Simulation summary

Compound	Symmetry	System	Theory	Remark	Result
hexagonal intermetallic ScAu₂Ga	P6₃/mmc	-	r²SCAN	-	magnetic moment per atom 0.0 μB per atom
Hf7Zr8WO32	I-42m	-	HSE	-	calculated band gap including spin-orbit coupling 2.81 eV
AlB2-type LuB2	P6/mmm	(11-22) surface	r²SCAN	-	work function φ 3.4 eV
orthorhombic Y₅As₄Te	Immm	-	r²SCAN+rVV10	-	formation energy from the elements -1.8 eV/atom
V2O3(SO4)2	C2	(001) surface	r²SCAN+rVV10	-	VBM depth below vacuum (semi-local functional) 9.66 eV; E_vac − E_CBM (semilocal DFT) 8.11 eV
La4Ir11	P-3m1	-	revTPSS	-	volume per atom 18 Å3/atom
Hg2Cd2TeSe3	P-4m2	-	r²SCAN+rVV10	-	magnetic moment per atom 0.0 μB per atom
hexagonal Cs₅YV₂O₈Te	P6₃/mmc	-	r²SCAN	-	volume per atom 29 Å3/atom
tetragonal scandium nickel phosphide ScNi₂P₂	I4/mmm	-	r²SCAN	-	calculated band gap 0.0 eV
Pt4Br7F9	P1	(100) surface	r²SCAN+rVV10	from the mean of two unlike faces	VBM depth below vacuum (semi-local functional) 7.82 eV; E_vac − E_CBM (semilocal DFT) 6.24 eV
orthorhombic gadolinium titanium niobate (GdTiNbO₆)	Pna2₁	-	r²SCAN	-	energy above the lowest-energy combination of other phases 4 meV/atom
triclinic Y₂MgNSe₂F	P1̄	(101) face	r²SCAN	-	surface energy 0.7 J m-2
rhombohedral strontium hafnium zirconium oxide Sr₂HfZrO₆	R3̄	-	PBE0	-	formation energy from the elements -3.5 eV/atom
rhombohedral thallium chromium oxide Tl₂Cr₃O₁₂	R3̄	-	r²SCAN+U	-	rigidity modulus 11 GPa; Young modulus 28 GPa
rhombohedral gallium aluminum telluride GaAlTe₂	R3m	Hᵢ	r²SCAN+rVV10, against HSE06's band edges	-	position of the defect's donor level below E_CBM 1.08 eV; acceptor level above the VBM 0.20 eV; distance of the deepest charge transition level from the closer band edge 0.20 eV; defect formation energy of interstitial hydrogen in the +1 charge state for EF at the top of the valence band 1.14 eV
hexagonal TlHf₂GeTe₂	P6₃/mmc	-	r²SCAN+rVV10	-	magnetic moment per atom 0.0 μB per atom
Pd5Tl3	P-3m1	neutral Pd vacancy	r²SCAN	-	change in net spin moment caused by a single vacancy 0.00 Bohr magnetons
tetragonal intermetallic ScCoGa₅	P4/mmm	-	r²SCAN	-	B0 105 GPa
trigonal Bi₂Mn(TeO₆)(SeO₄)₂	P3̄1c	(0001) face	HSE06, as a correction to r²SCAN+rVV10	-	E_vac − E_VBM (HSE06) 10.47 eV; HSE06 electron affinity of the most stable surface 7.06 eV
Pd7Se4	P-43m	-	r²SCAN	-	B0 103 GPa
cubic barium scandium rhenium oxide Ba₂ScReO₆	Fm3̄m	-	r²SCAN	-	B0 166 GPa
monoclinic silver niobium selenide AgNb₂Se₄	Cm	-	r²SCAN	-	rigidity modulus 19 GPa; Young modulus 50 GPa
monoclinic LiSr₂Mg₂ScN₄	P2₁/c	-	r²SCAN	-	theoretical density 3.78 g cm⁻³; energy above the lowest-energy combination of other phases 37 meV/atom; cohesive energy 4.20 eV/atom
Sb4Te	C2/m	-	r²SCAN+D4	-	calculated band gap 0.0 eV
trigonal magnesium gold telluride MgAuTe₂	P3̄m1	-	r²SCAN+rVV10	-	magnetic moment per atom 0.0 μB per atom
trigonal AlSi₂C₂N	P3m1	-	r²SCAN	-	calculated band gap 1.9 eV
Tb4Zr2N5	P-3m1	-	r²SCAN	-	formation energy from the elements -1.7 eV/atom
cubic intermetallic Mg₂Pd₆Be	Fm3̄m	-	r²SCAN	-	formation energy from the elements -0.5 eV/atom
monoclinic hafnium zirconium nitride Hf₃Zr₂N₄	C2/m	(001) face	r²SCAN	-	work function φ 3.2 eV
RbCuThSeS2	Cmcm	-	r²SCAN	-	volume per atom 28 Å3/atom
monoclinic rhodium iridium boride RhIrB₂	C2/m	(001) face	r²SCAN	on (001), O next to B, H to Rh	E_ads(dissociated H₂O, adjacent fragments, r2SCAN) -1.40 eV
monoclinic calcium magnesium carbide CaMgC₃	P2₁/m	-	r²SCAN+rVV10	-	B0 92 GPa